First-principles data

Calculations on the band of the Si-O stretch of OH bonded to Ru and Si (mixed with the bend of CH bonded to two C and Ru; one mode per cell) at the reacting site after the step O-H* + RuCp2 → O-Ru(C5H5)* + CpH on α-cristobalite SiO2(101) with a single-silanol density of 4.9 nm⁻² (cell covering 1.6 square nanometres) with rev-vdW-DF2 (remark: not checked against measurements; the product may have lower forms) yield an absolute IR intensity A per cell (E-field perpendicular to the surface) of 16 km/mol.